Calculated properties

hexagonal Ti<sub>6</sub>NiS<sub>2</sub> (P-62m, #189) | vdW-DF | calculated band gap: 0.00 eV
orthorhombic AgCuCoSn (Pmmm, #47), +4.5% shear strain between [010] and [100] | r²SCAN | average nearest-neighbour interatomic distance: 2.585 Å | d<sub>min</sub>(Cu–first shell): 2.585 Å | longest Cu–X distance (X = first-shell neighbor): 2.906 Å
cubic ReNiSn (P-43m, #215) | LDA | magnetic moment: 0.00 Bohr magnetons per atom
trigonal Fe<sub>2</sub>Pt (P-3m1, #164), at 20 GPa | PET-OMat-S (machine-learned potential) | volume per atom: 11.9 Å³/atom
orthorhombic V<sub>3</sub>AlN (Cmcm, #63), on the lattice of V3GaN | HSE06 | calculated band gap: 0.00 eV
hexagonal URe<sub>2</sub> | rMS-RPBEl | D(E) averaged from about 0.4 eV below to about 0.4 eV above E<sub>F</sub>: 1.709 states/eV per atom
Co4RuNi (P-6m2) | r²SCAN | volume per atom: 11.3 Å³/atom
monoclinic CuAlSSe (Pc, #7), P1 order with 50% unlike pairs | AM05 (remark: doubtful: it includes the strain energy of another functional's geometry) | enthalpy of formation: -0.65 eV atom⁻¹
tetragonal Lu<sub>2</sub>SbO<sub>2</sub> (I4/mmm, #139) | MACE-MPA-0 (machine-learned potential) | Voigt–Reuss–Hill shear modulus: 38.88 GPa | Hill-averaged Young's modulus: 102.6 GPa | elastic stiffness constant C<sub>11</sub>: 143.8 GPa | elastic stiffness constant C<sub>12</sub>: 71.18 GPa | elastic stiffness constant C<sub>13</sub>: 53.47 GPa | elastic stiffness constant C<sub>33</sub>: 213.0 GPa
orthorhombic BeHgGe<sub>2</sub>P<sub>4</sub> (Fmm2, #42) | HSE06 | theoretical density: 5.073 g/cm3 | average nearest-neighbour interatomic distance: 2.249 Å
NiAs-type BaO (P63/mmc), -3% biaxial strain in the (10-10) plane | LDA | elastic strain energy: 16.56 meV atom⁻¹ | average in-plane stress (tensile positive): -4.641 GPa
trigonal ordered Cd<sub>0.25</sub>Hg<sub>0.5</sub>Zn<sub>0.25</sub>S (P3m1, #156) | optPBE-vdW | Voigt–Reuss–Hill shear modulus: 15.47 GPa | Hill-averaged Young's modulus: 42.28 GPa | elastic stiffness constant C<sub>11</sub>: 70.86 GPa | elastic stiffness constant C<sub>12</sub>: 42.93 GPa | elastic stiffness constant C<sub>13</sub>: 38.51 GPa | elastic stiffness constant C<sub>33</sub>: 95.59 GPa
orthorhombic C<sub>14</sub>H<sub>9</sub>I (Pnma, #62), at 3 GPa | vdW-DF2 (remark: doubtful) | hole effective mass m<sub>h</sub>* harmonically averaged over directions: 1.873 mₑ
cubic HfPdPb (F-43m, #216) | r²SCAN | hole effective mass m<sub>h</sub>* harmonically averaged over directions: 0.384 mₑ | Voigt–Reuss–Hill shear modulus: 53.53 GPa | Hill-averaged Young's modulus: 140.4 GPa | elastic stiffness constant C<sub>11</sub>: 181.5 GPa | elastic stiffness constant C<sub>12</sub>: 95.11 GPa
orthorhombic osmium tetrachloride (OsCl<sub>4</sub>) (Cmmm, #65), -1% biaxial strain in the (001) plane | BEEF-vdW | largest on-site spin moment: 1.364 Bohr magnetons | elastic strain energy: 0.897 meV atom⁻¹ | average in-plane stress (tensile positive): -0.295 GPa
tetragonal ordered Ga<sub>0.25</sub>Sc<sub>0.25</sub>Al<sub>0.5</sub>N (I-4m2, #119) | v2-sregTM | CBM effective mass: 0.32 mₑ